MgCdZn₂O₄ (space group I4̄2m); GW (G₀W₀@HSE06); calculated VBM–CBM gap: 3.43 eV
NaAgXeO₂ (space group P1̄); r²SCAN; cell volume per atom: 23.8 Å³/atom
HgSiS₂F₆ (space group P1̄), (11̄1)-oriented surface; r²SCAN (remark: perhaps lowered by a distortion); specific surface energy: 0.09 J/m^2
LiCo₂Al (space group I4/mmm); r²SCAN; D_calc: 5.39 g/cm³; energy relative to competing phases: 198 meV per atom; cohesive energy: 3.73 eV/atom; DOS at the Fermi level: 0.26 per eV per atom
Mg₅Fe₃H₂₀ (space group I4̄); PBEsol; cell volume per atom: 6.9 Å³/atom
BaHfSe₃ (space group Pnma); r2SCANh; calculated VBM–CBM gap: 1.24 eV
Al₂MoO₆ (space group I4₁/amd); r²SCAN; cell volume per atom: 10.9 Å³/atom
ScHfSi (space group P4/nmm); r²SCAN; cell volume per atom: 18.9 Å³/atom
Lu₂BeO₄ (space group I4/mmm); HSE06; bulk modulus K at the HSE06 level: 211 GPa; modulus of rigidity from HSE06: 132 GPa; Young's modulus calculated with HSE06: 328 GPa
TaIrSi (space group Pnma); r²SCAN; net magnetization: 0.00 μB/atom
Sc₂GaN₃ (space group P6₃/mmc); r²SCAN; net magnetization: 0.00 μB/atom
CrZn₃P₄ (space group P2₁/c); r2SCAN+rVV10; cell volume per atom: 17.1 Å³/atom
GaSnO₂ (space group C2/m); r2SCAN+rVV10; cell volume per atom: 14.6 Å³/atom
MnAlSi₂ (space group Cmcm); r²SCAN; enthalpy of formation: 0.05 eV/atom
AlOsO₄ (space group P1̄); a test of r2SCAN's magnetic order (no splitting calculated) (remark: not an altermagnet); average altermagnetic spin splitting (HSE06): 0.000 eV
AcCuO3 (space group Pm-3m); r2SCAN+U; shear modulus: 96 GPa; Young's modulus of elasticity: 242 GPa